Calculated properties

α-Al2O3 (0001) (hydroxylated, bridging OH: 15.3 nm⁻²), C atom (bonded to 3 H and Ga) of intact adsorbed GaMe, adsorbate coverage of 0.73 per nm² / HSE06 ΔSCF on r2SCAN+rVV10 geometries (remark: not checked against measurements) / core-level C 1s binding-energy shift (relative to C bonded to 3 H and Ga in gaseous GaMe): -1.54 eV
an isolated pair of neutral Mg and Ti atoms, lowest electronic state found, relative to the separate atoms / scalar-relativistic MP2 (remark: not checked against measurements) / pair interaction energy at an interatomic distance of 1 Å: 68.45 eV / pair interaction energy at an interatomic distance of 1.1 Å: 45.17 eV / pair interaction energy at an interatomic distance of 1.2 Å: 30.12 eV / pair interaction energy at an interatomic distance of 1.3 Å: 20.59 eV / pair interaction energy at an interatomic distance of 1.4 Å: 14.37 eV / pair interaction energy at an interatomic distance of 1.5 Å: 10.21 eV
antiparallel PtS2/GaS heterobilayer with AbbA BaC stacking (PtS2 on top), stacking notation starts at the bottom, capitals mark anions, common in-plane lattice imposed on the layers / rev-vdW-DF2 with spin-orbit coupling (remark: not checked against measurements) / energy of the top of the valence band measured from the vacuum level on the upper side, at 0.27 of the distance from Γ to K: -6.204 eV / fraction of the VBM probability density in layer 1 from the bottom: 42 % / fraction of the VBM probability density in layer 2 from the bottom: 58 % / conduction band edge position E_c relative to the upper vacuum level, at 0.46 of the way from the zone center to M: -4.805 eV / layer 1 contribution to the CBM (layers counted from the bottom): 3 % / layer 2 contribution to the CBM (layers counted from the bottom): 97 %
intermediate in the aqueous cleavage of the Si-N bond of Si(OH)3-NH2 (a cluster model of silicon nitride) by HF, 3 further explicit waters, etchant at 1 mol/L, associative path; at this point: adduct / B3LYP-D4/C-PCM / d(Si–N) for the bond to the leaving group: 1.935 Å / internuclear separation R(Si–F) of the new bond: 1.711 Å / ∠(new ligand–central atom–leaving group): 180 degrees
TDMAH adsorbed on clean Ti(0001), adsorbed as the whole molecule, 0.84 per square nanometre / r2SCAN+rVV10 (remark: may include a change of the slab's magnetic state; the slab's magnetism is unchecked; the slab's magnetism is probably much exaggerated; at best metastable, as a reacted form is lower in r2SCAN+rVV10; some Bader basins are ill defined) / total Bader charge summed over the adsorbate atoms, net of nuclear charge: -0.80 e
wurtzite GaN, Ag substitutional on Ga / DD-RSH-CAM / emission bandwidth at 300 K for electron capture by a center of charge 0: 0.41 eV
BCl(OH) + Cl channel of gas-phase BCl2(OH) dissociation / CCSD(T)//ωB97X-D3(BJ) (remark: not checked against measurements) / bond dissociation energy at 0 K: 5.11 eV
amorphous multicomponent oxide with In, Ga and Zn cations in a mole ratio of 3:1:2, In atom (bonded to 4 O and 1 H; to 5 O without the defect; 1.90 Å from the defect) at an O vacancy holding one H (charge +1; as H on metal; the missing O was bonded to 2 In and 2 Zn; nearest metals Zn at 1.8 Å, In at 2.1 Å, In at 2.5 Å, Zn at 2.6 Å and In at 3.1 Å) / r²SCAN (remark: not checked against measurements; a learned potential made the glass; without the cell's charged background, about 0.2 eV higher per unit of positive charge; with the core hole its sign may differ) / In 1s binding energy shift without final-state effects, relative to the In average in the defect-free film: 0.31 eV / initial-state In 1s core-level binding energy shift relative to the same atom in the defect-free structure: 0.30 eV
hydroxylated monoclinic HfO2(-111), with 2.3 terminal OH and 2.3 bridging OH per nm², surface Hf atom (bonded to 6 O, and to O of the adsorbate; 1.8 Å below the adsorbate-free surface's top heavy atom) beside intact adsorbed MoO2Cl2, coverage 0.76 per nm² / r2SCAN ΔSCF on r2SCAN+rVV10 geometries (remark: its lab check passed, but had no case like this; less sure for a transition metal in a compound) / Hf 4f7/2 BE shift from the substrate signal: 0.08 eV / initial-state contribution to the substrate-referenced hafnium 4f7/2 binding-energy shift: 0.04 eV / final-state (screening) contribution to the Hf 4f7/2 binding energy shift from the substrate line: 0.04 eV
free-standing (011) slab of polar orthorhombic (Pca21) Hf0.5Zr0.5O2 with 8 cation layers, polar axis along c, alternating Hf and Zr planes, 3 NH3 adsorbed per 37 Å² surface cell on each side / r2SCAN+rVV10 (remark: not checked against measurements) / ⟨M–O⟩ bond length of 3-coordinated O at the negative polar (P⁻) termination: 2.09 Å / average Bader charge of O bonded to 3 cations at the negative polar face: -1.30 e / average bond length of OH coordinated to 2 cations on the negatively polarized surface: 2.20 Å / avg. Bader partial charge of OH (bound to 2 cations, negative polar surface): -0.72 e
WF6 adsorbed on an α-cristobalite SiO2(101) slab carrying 4.9 F per nm², adsorbed as the whole molecule, 0.61 per square nanometre / r2SCAN+rVV10 / total Bader charge summed over the adsorbate atoms, net of nuclear charge: -0.01 e / vacuum level shift upon adsorption: -0.10 eV
Si(001)-2×1 surface with a single subsurface P atom beneath the reactive site, otherwise clean, reaction BH2* → BH* + H* (decomposition of an adsorbed fragment; the group's H moves to a surface Si atom that is three or more bonds from its site, and its B atom bonds to a surface Si atom that is two bonds from its site) at the two atoms of one dimer (Si-BH2 and Si-H), periodic surface cell, 2.36 nm² / RPBE//r2SCAN+rVV10 (remark: not checked against measurements; the surface rearranged as it relaxed) / reaction energy ΔE: 0.14 eV / best-site reaction energy to the product, among the sites sampled: -0.29 eV